Simulation summary

formula, space group, case, theory, remark, result
addition channel of the gas-phase MoOF4 + SiH4 reaction leading to MoH(SiH3O)F4, -, -, ωB97M-V//ωB97X-D3(BJ), -, κ_Eck at 100 °C for the highest-lying TS 1.1; κ_Eck at 200 °C for the highest-lying TS 1.1; κ_Eck at 300 °C for the highest-lying TS 1; κ_Eck at 400 °C for the highest-lying TS 1
anatase TiO2 co-doped with 1 Ga on Ti and 1 Cl on O sites per 8 formula units, -, "lowest arrangement found, stress-free", DFT-LDA, the same calculation in r2SCAN+rVV10 missed its lab check; these methods wrongly put other TiO2 phases below rutile, energy difference ΔE relative to the rutile structure 49.3 meV per formula unit
electron-attachment-induced fragmentation of vapor-phase GeH2Br2 into GeHBr2⁻ and neutral H, -, -, ωB97M-V//ωB97X-D3(BJ), not checked against measurements, reaction threshold energy from thermochemistry at 0 K 0.15 eV
amorphous Ta2O5 surface bearing 4.7 OH groups per nm², -, "bis(ethylcyclopentadienyl)ruthenium adsorbed on a full inhibitor layer of butanethiol (bound by BuSH + OH* → C4H9S* + H2O; 3.1 per nm²), 1.27 nm² cell, gas at 10 Pa", transition-state theory on HSE06-D3(BJ)//r2SCAN+rVV10, not checked against measurements; one patch of a glass that a learned potential made; the slab has a lower form; with estimated vibrations, "log10 of the fractional coverage of physisorbed or chemisorbed intact molecules in equilibrium with the gas at 250 °C, not counting reactions -6.8"
reaction Ti(CH3CH(CH3)O)3(NH)* → Ti(CH3CH(CH3)O)2(NH)* + CH3CH(CH3)O* on N/Ti-terminated TiN(100), -, -, r2SCAN+rVV10//rev-vdW-DF2, this method puts whole depositions too far uphill, ΔE_rxn (species adsorbed separately) 1.04 eV
"one Rh atom on free-standing monolayer 1H-MoS2 with one S vacancy in the upper face, at 4% biaxial tension", -, -, r2SCAN+rVV10, not checked against measurements, "E_a for penetration of the sheet from above, from the landing site 2.59 eV; penetration barrier from below, relative to the landing site 1.01 eV"
"amorphous mixed oxide of indium, gallium and zinc in the atomic proportions 2:3:1", -, "In atom (neighbours O at 2.10, 2.11, 2.13, 2.15, 2.26 and 2.29 Å; nearest metal Zn at 2.81 Å; 4.74 Å from the defect) at an O vacancy (charge +1; the missing O was bonded to 1 In, 1 Ga and 2 Zn; nearest metals Zn at 1.9 Å, Zn at 1.9 Å, Ga at 2.0 Å, In at 2.4 Å and In at 3.3 Å)", r²SCAN, a learned potential made the glass; the structure isn't a minimum in HSE06; this form is never the stable one in HSE06, local s spin magnetization inside the PAW sphere 0.002 electrons; p-orbital spin population in the atom's PAW sphere 0.001 electrons; d contribution to the atomic spin moment inside the PAW sphere 0.001 electrons
amorphous MoO3 with 4.1 OH per nm² (a model of molybdenum's native oxide), -, "reaction O-H* + HfCl4 → O-HfCl3* + HCl at a full inhibitor layer of (dimethylamino)trimethylsilane (bound by SiMe3(NMe2) + H* → SiC3H9* + C2H7N; 2.7 per nm²), less one molecule per cell,, 1.46 nm² cell", ωB97M-V//r2SCAN+rVV10, "not checked against measurements; a surface atom is drawn up, over an unknown barrier; an unconfirmed saddle; one patch of a glass that a learned potential made", "transition-state level, with the zero of energy at the separated reactants -0.48 eV; surface reaction barrier starting from the adsorbed state 0.76 eV; change in transition-state energy due to the inhibitor (inhibited − uninhibited, most favorable site on each) -0.04 eV"
wurtzite AlN, -, "Er incorporated on the Al sublattice (Er_Al), neutral", PBEsol (partly with r2SCAN force constants) + T-matrix, not checked against measurements, phonon-scattering resonance frequency f_res 2.8 THz
the reaction AlHF* → AlF* + H* on Ir(111), -, -, harmonic transition-state theory on r2SCAN+rVV10//rev-vdW-DF2, the same calculation in rev-vdW-DF2 missed its lab check on barriers; a bond is so stretched that an adsorbate may be little more than its pieces; no saddle was found on the path, log10(k_f/s⁻¹) at 200 °C 11.7; log10(k_f/s⁻¹) at 300 °C 12.1; log10(k_f/s⁻¹) at 400 °C 12.3
Hf-site Y at the (011) head-to-tail 90° domain boundary in ferroelectric Pca21 Hf0.5Zr0.5O2, -, "a twin that exchanges b and c, by the operation (a,c,b), cations ordered in planes that alternate along a, charge -1, defect at (0, 0, 0) of the non-polar parent's cell, one defect per 75 Å² of wall", r2SCAN+rVV10, "not checked against measurements; the periodic cell distorts the wall's potential step; uncorrected for its images' field, which can attract the wall", abs(ΔE) between the two domains 0.000 eV
(0001) surface of β-Si3N4 terminated by OH (6.0 nm⁻²) and NH (6.0 nm⁻²), -, "etch step (*N)2(*NH)Si(OH) + HCl(g) → (*N)2(*NH)SiCl + H2O(g) (HCl replacing OH), 1.50 nm² cell", HSE06-D3(BJ)//r2SCAN+rVV10, "r2SCAN+rVV10 missed its lab check on barriers; a lower path may exist; the surface is metastable, as it has a lower form", E_act (adsorbed reactants → TS) 1.88 eV; transition-state energy minus the sum of the isolated reactant energies 1.52 eV; E(TS) − E(adsorbed products) 1.72 eV
antipolar orthorhombic Pbca HfO2 with a calcium cation fraction of 3.12% and a compensating oxygen-vacancy concentration of 1.56% of O sites, -, "clamped to the polar phase's (001) plane at -3% biaxial strain, in its own lowest orientation, one quasi-random Hf31CaO63 cell", DFT-LDA, not checked against measurements, calculated band gap (counting any defect levels) 3.8 eV
the reaction Co(iPr-dad)2* → Co(iPr-dad)* + iPr-dad* on Si-terminated CoSi2(111), -, "iPr-dad: 1,4-diisopropyl-1,4-diazabutadiene", r2SCAN+rVV10//rev-vdW-DF2, this method puts whole depositions too far uphill, ΔE_rxn (species adsorbed separately) -3.72 eV
the aqueous oxidation of the Si-Si bond of Si(OH)3-SiH3 (a cluster model of silicon) by H2O2 with H3O⁺, -, "3 further explicit waters, etchant at 1 mol/L, its parts already together, multistep oxidation", PBE0-D3(BJ)/SMD//B3LYP-D4, this method missed its lab check; the change with temperature is unreliable, log10 of the reaction rate per bond in 1/s from the Eyring equation at 80 °C with the preassociated etchant complex at 1 M -0.2
dissociation of gaseous ICl into I and Cl atoms, -, -, B2GP-PLYP-D3(BJ)//ωB97X-D3(BJ), not checked against measurements, bond dissociation energy at 0 K 1.97 eV
gas-phase abstraction reaction of H atoms with SiHCl3 to give SiCl3 and H2, -, -, CCSD(T)//ωB97X-D3(BJ), the same calculation in ωB97M-V missed its lab check on activation energies, activation enthalpy at 298 K relative to the separated reactants on the doublet surface 16.2 kJ/mol
reaction Mo(acac)3(g) + 15/2 CH3CH(CH3)OH(g) → Mo(s) + 15/2 CH3C(CH3)O(g) + 2 CH3CHO(g) + 4 CO(g) + 7 CH4(g), -, acac: acetylacetonate, optB88-vdW//rev-vdW-DF2, "this method missed its lab check, putting depositions too far uphill", "electronic contribution to the reaction energy 5.84 eV; free energy of reaction, ΔG_r, at 200 °C and a partial pressure of 1 bar for each gas -4.86 eV; free energy of reaction, ΔG_r, at 300 °C and a partial pressure of 1 bar for each gas -6.81 eV; free energy of reaction, ΔG_r, at 400 °C and a partial pressure of 1 bar for each gas -8.75 eV"
H interstitial in amorphous In-Ga-Zn-O (In:Ga:Zn = 1:2:1), -, "charge -1, with H bonded to Zn at 1.67 Å, Ga at 1.86 Å, and 2.45 Å from the nearest O", r²SCAN, a learned potential made the glass; this method's wavenumbers just missed their lab check, frequency of the highest harmonic H mode 1497 cm⁻¹; Q_B(H) -0.49 e
"Sr on the Hf sublattice at the 180° domain boundary on (010) in polar orthorhombic HfO2 (Pca2_1, No. 29)", -, "with the tetragonal pattern kept and the polar layers in register, charge -2, defect at (0, 0, 0) of the non-polar parent's cell, one defect per 53 Å² of wall", r2SCAN+rVV10, "not checked against measurements; the wall slides freely from some places; uncorrected for its images' field, which can attract the wall", defect–domain-wall binding energy (positive = attractive) 0.201 eV
zinc-blende ZnS, F-43m, "interstitial H, in the lowest form on its migration path", r²SCAN, not checked against measurements, "relaxation volume in charge state +1 with the Fermi level at the valence band maximum 13.8 Å^3; relaxation volume ΔV_rel of the +1 charge state, Fermi energy at the conduction band edge 23.2 Å^3"
α-LuAlB4, -, "r2SCAN structure, axes c < a < b", LAK, -, Sharvin conductance per unit area through the (001) plane 0.463 ×10¹⁵ S/m²; Sharvin conductance per unit area through the (100) plane 0.260 ×10¹⁵ S/m²; Sharvin conductance per unit area through the (010) plane 0.260 ×10¹⁵ S/m²; Sharvin conductance per unit area through the (110) plane 0.260 ×10¹⁵ S/m²; Sharvin conductance per unit area through the (101) plane 0.421 ×10¹⁵ S/m²; Sharvin conductance per unit area through the (011) plane 0.449 ×10¹⁵ S/m²
clean (2×1)-reconstructed Si0.75Ge0.25(001), -, "reaction SiH2Cl2(g) → SiHCl2* + H* (dissociative adsorption) at the two atoms of one dimer (bare Si and bare Si), 2.41 nm² cell", RPBE//r2SCAN+rVV10, r2SCAN+rVV10 missed its lab check on barriers; one random arrangement of the alloy, "barrier height referenced to the adsorbed state 0.17 eV; ΔE‡ measured from the infinitely separated reactants 0.38 eV; activation energy of the reverse reaction 1.98 eV; overall activation energy, largest rise from any state to a later one 0.38 eV"
reaction of [AsCl(OH)2] with H⁺ and Cl⁻ in water to give [AsCl2(OH)] and H2O, -, -, PBE0-D3(BJ)/SMD//B3LYP-D4 with 12 explicit outer waters, "not checked against measurements, and ωB97M-V/SMD's mean absolute error on binding constants is 1.8 log units", log10(K_eq) at T = 25 °C -6.3